Computed values

Cu3Au-type MnPt₃ (111) surface / r2SCAN / surface formation energy 1.79 J m-2
LuRhSn (30-32) surface [P-62m] / r2SCAN / surface formation energy 1.30 J m-2
BiSn₇O₁₆ (100) surface [Immm] / r2SCAN / surface formation energy 1.19 J m-2
Sr₆HfO₈ (311) surface [Fm-3m] / r2SCAN / surface formation energy 1.16 J m-2
MgPt₂Al (221) surface [Fm-3m] / r2SCAN / surface formation energy 1.34 J m-2
GdCd₃ (11-20) surface [P6₃/mmc] / r2SCAN / surface formation energy 0.93 J m-2
cubic CaAuBi (331) surface / r²SCAN+rVV10 / surface formation energy 0.92 J m-2
La₂₄YIn₇O₄₈ (111) surface [Cm] / r2SCAN (remark: may be polar) / surface formation energy 1.01 J m-2
MgAl₂Te₄ (101) surface [I-4] / r2SCAN / surface formation energy 0.47 J m-2
SrBe8Cd7Si16As32 [I-4], (103) surface / r2SCAN (remark: may be polar) / surface formation energy 0.74 J m-2
HoPd₃S₄ (111) surface [Pm-3n] / r2SCAN / surface formation energy 0.83 J m-2
D022 VNi₃ (110) surface [I4/mmm], spin-unpolarized / r2SCAN / surface formation energy 2.99 J m-2